hybrid DFT (HSE06) predicts that wurtzite-type ZnO with lithium substituted on 25% and indium on 25% of the cation sites (stress-free, one quasi-random Zn24Li12In12O48 cell, single domain) (remark: the same calculation in r2SCAN+rVV10 missed its lab check) has a d33 piezoelectric coefficient of 34.4 pm/V, a d31 piezoelectric coefficient of -13.2 pm/V, a d15 piezoelectric coefficient of -13.4 pm/V and an effective piezoelectric coefficient d33,f of a clamped film along c of 17.07 pm/V. r2SCAN with semicore states predicts that an In atom (bonded to 5 O at 2.07 to 2.26 Å) in low-density amorphous InGaZnO₄ (5.24 g/cm³) (defect-free, quenched sample 5) (remark: such values missed their lab check, which had only other elements; a learned potential made the glass) has a C_Q(¹¹⁵In) of 219 MHz. r2SCAN-D4//ωB97X-D3(BJ) gives the dissociation of gaseous W(CO)(NO) into W(NO) and CO (remark: not checked against measurements; a ground state's spin is unsure) a bond strength (BDE, 0 K) of 1.95 eV. HISS gives aluminum substituting for silicon in beta-silicon nitride (net spin 1 μB at charge 0 and 0 μB at charge -1) (remark: from an extrapolated curve; such barriers missed their lab check, and real ones can be far lower) an Eb,p (classical, CC diagram, q = -1 before capture) of 0.01 eV. RPBE gives Ru_1 on Mo(110) (remark: the same calculation in r2SCAN+rVV10 missed its lab check on barriers) a hopping barrier along the easiest diffusion direction of 0.684 eV. r2SCAN+rVV10 gives wurtzite-type Al₀.₆₇Sc₀.₃₃N with magnesium substituted on 8.33% and hafnium on 8.33% of the cation sites (stress-free, one quasi-random Al24Sc16Hf4Mg4N48 cell) a mean basal-plane Born effective charge of Mg (⊥ c) of 1.88 e, a Z*33(Mg), mean, with axis 3 along c of 2.08 e, a mean basal-plane Born effective charge of N (⊥ c) of -2.80 e and a Z*33(N), mean, with axis 3 along c of -3.03 e. RPBE//rev-vdW-DF2 predicts that the CH₃C(O)N + O → CH₂C(O)N + OH reaction with all species adsorbed on Cu(111) (remark: not checked against measurements) has an energy of reaction with all species adsorbed separately of 1.04 eV. DFT (LDA) predicts that a (001)-stacked superlattice of perovskite-structured SrTiO₃ and BaTiO₃ (1 and 1 cation planes in turn, stress-free, space group Cm, pseudocubic axes a ≤ b, single domain at 0 K and fixed strain) (remark: the same calculation in r2SCAN+rVV10 missed its lab check; seems to include a switch that may be irreversible; the cell is polar, so this may be a frozen ferroelectric's response; omits the quantum motion that keeps real SrTiO3 non-polar) has an out-of-plane εr between E = ±1 MV/cm of 233, a polarization induced by 1 MV/cm (normal to the layers, in the stiffer sense) of 10.48 μC/cm², an energy density stored at 1 MV/cm (normal to the layers, in the stiffer sense) of 4.17 J/cm³, a polarization induced by 1 MV/cm (normal to the layers, in the softer sense) of 30.59 μC/cm² and an energy density stored at 1 MV/cm (normal to the layers, in the softer sense) of 5.27 J/cm³. harmonic transition-state theory on r2SCAN+rVV10//rev-vdW-DF2 gives the reaction RhCl(PF3)2* + Si* → Rh(PF3)2* + SiCl* on Rh(111) (remark: the same calculation in rev-vdW-DF2 missed its lab check on barriers; the saddle is only one stage's, and another may be higher; DFT didn't follow the whole path; the slab's lower magnetic state isn't used) a log10 of the forward rate constant in site⁻¹ s⁻¹ at 200 °C and unit coverages of 8.9, a log10 of the forward rate constant in site⁻¹ s⁻¹ at 300 °C and unit coverages of 9.6, a log10 of the forward rate constant in site⁻¹ s⁻¹ at 400 °C and unit coverages of 10.0 and a log10 of the backward rate constant in site⁻¹ s⁻¹ at 300 °C and unit coverages of 9.0. r2SCAN + spin-orbit coupling + a Boltzmann size-effect model gives rhombohedral SrCu₂Ga intermetallic [No. 166] (averaged over orientations, single crystal with fully diffuse surfaces) (remark: not checked against measurements; its bulk resistivity comes from a calculation that missed its lab check) a 295 K resistivity of a 5 nm-thick film of 62.2 micro-ohm cm, a 295 K resistivity of a 10 nm-thick film of 48.2 micro-ohm cm, a 295 K resistivity of a 20 nm-thick film of 40.8 micro-ohm cm and a 295 K resistivity of a 50 nm-thick film of 36.4 micro-ohm cm. HSE06 on r2SCAN geometries gives InAs (F-43m) with Si on 6.25% of the As sites (1.1×10²¹ cm⁻³) (periodic array of neutral dopants, at the undoped r2SCAN+rVV10 lattice, no spin-orbit coupling) (remark: not checked against measurements) a zone-folding-corrected Fermi velocity ratio vF(doped)/vF(undoped band) of 1.04, a spectral weight of the unfolded band at the Fermi surface of 82 %, a Si character of the band at the Fermi surface of 8.2 % and a site-projected band weight at the Fermi surface (replaced atom, before doping) of 4.5 %. DFT (r2SCAN) gives Ca on Hf's site next to Si on Hf's site in monoclinic HfO2 [P21/c] (charge -2, C1 symmetry, local vibrational mode: the 2nd highest of 2) (remark: the structure may be metastable in r2SCAN) a mode kinetic energy fraction on O at 1.67 Å from the defect Si atom (higher value of 2 such neighbors) of 0.35, a fraction of the mode's kinetic energy on an O atom 1.67 Å from the defect's Si (smaller fraction of 2 such atoms) of 0.31 and a proportion of the vibrational mode's kinetic energy localised on the silicon of the defect of 0.22. DFT (r2SCAN) predicts that Li_i at a pure-edge threading dislocation with b = 1/3⟨11-20⟩ in hexagonal gallium nitride [No. 186] (Burgers vector 1/3⟨11-20⟩, line along [0001], glide plane (1-100), core structure: 5/7 ring, one defect per 10.4 Å of line) (remark: this method missed its lab check in Si) has an Eb to the dislocation (Eb > 0 attractive), EF − E_VBM = 1.14 eV of 1.87 eV and an Eb to the dislocation (Eb > 0 attractive), EF − E_VBM = 1.99 eV of 2.94 eV. rev-vdW-DF2 predicts that NH* → H* + N* on Ni(111) (remark: not checked against measurements) has an energy of reaction with all species adsorbed separately of 0.29 eV. ωB97M-V//ωB97X-D3(BJ) predicts that gaseous MoO(acac)2⁻ (quartet, anion of: bis(acetylacetonato)oxomolybdenum) (remark: a ground state's spin is unsure) has an electronic energy of the S = 1/2 state relative to the S = 3/2 state of -0.23 eV. rev-vdW-DF2 on r2SCAN+rVV10 geometries gives one Kr atom in amorphous SiO2 of low density (at one cell's lowest site, centred 3.35 Å from the nearest atom of the undisturbed glass, closest contact Kr to O 3.38 Å) (remark: not checked against measurements; the glass is a bond-switching model) a gas insertion energy E_ins (w.r.t. the free gas, negative for binding) of -0.25 eV. r2SCAN+rVV10 gives the reaction GaMe3 → GaMe2* + Me* (dissociative adsorption) on bare Si(100), with buckled dimers (p(2×2)) (1.18 nm² cell) a change in the cell's outward dipole (with the products adsorbed, from the surface before the step) of 0.36 e Å. PBEsol ΔSCF on HSE06 geometries predicts that an O atom (bonded to 2 Si at 1.62 to 1.67 Å with an angle of 128°; 5.7 Å from the defect's centre; 1.0 Å into the amorphous SiO2 from the interface) at interstitial H (charge -1; 4.5 Å into the Si from the interface) in a stack of SiO2 on Si(110) (remark: atoms' shifts narrowly missed their lab check; one small model of the interface) has an O 1s CLS vs. mean BE inside defect-free a-SiO₂ of -1.30 eV, an initial-state component of the O 1s binding-energy shift, referenced to the average peak position inside the pristine a-SiO₂ of -0.24 eV and an O 1s binding energy shift arising from final-state effects, relative to the average line inside the amorphous SiO₂ in the absence of the defect of -1.06 eV. r2SCAN on HSE06 geometries predicts that a vacancy of Y in cubic Y2O3 [Ia-3] (charge +1, spin 1, on the Y site with 6 O at a mean 2.28 Å, about C1 symmetry, nucleus: O with 4 Y at 2.29 to 2.31 Å, 6.38 Å from the atom with the most spin, mean of 2 alike) (remark: the state is in doubt) has a CQ(¹⁷O) of 1.07 MHz and an atomic spin population (Voronoi partitioning) of 0.023 electrons. ωB97M-V/C-PCM//B3LYP-D4 gives the oxidative attack of H₂O₂ on the Ge–Si bond of the GeH₂(OH)–SiH₃ cluster model of SiGe in water (3 further explicit waters, etchant at 1 mol/L, multistep oxidation) (remark: this method missed its lab check; ωB97M-V's barriers for Ge and SiGe are far above those from measured etch rates) a Gibbs free energy barrier at 25 °C (largest rise from the reactants or any preceding minimum) of 89.0 kJ/mol and a base-10 logarithm of the per-bond Eyring rate in s⁻¹ at 25 °C and an etchant concentration of 1 mol L⁻¹ of -2.8. hybrid DFT (HSE06) gives a Si vacancy with added H near the interface of HfO2/SiO2 on Si0.75Ge0.25(001) strained to Si (3.1 Å into the Si0.75Ge0.25 from interface 1, the upper (001) face of Si0.75Ge0.25 against SiO2) (remark: one site in one model; this method missed its lab check) an isotropic HFCC (29Si) of the atom with the largest spin population, charge state -4 of -617.0 MHz. DFT (PBEsol) gives B2 PdCa (r2SCAN structure) a vF (Fermi-surface average) of 7.52 ×10⁵ m/s. hybrid DFT (HSE06) predicts that interstitial Ti in Ta3N5 [Cmcm] (remark: a lower state may be missing; less sure for a partly filled d or f shell; this method missed its lab check) has a (4+/3+) charge transition level above the VBM of 1.37 eV, a (4+/3+) charge transition level below the CBM of 0.90 eV, a (3+/2+) charge transition level above the VBM of 1.71 eV and a (3+/2+) charge transition level below the CBM of 0.56 eV. hybrid DFT (HSE06) gives an O vacancy with added Cl near the interface of amorphous HfO2 on amorphous In2O3 (2.4 Å into the amorphous In2O3 from interface 1) (remark: one site in one model; a lower structure may be missing; not checked against measurements) an Eb(Cl) at EF = EC of a-In₂O₃ (vs. free Cl atom, Eb > 0 means bound) of 1.13 eV.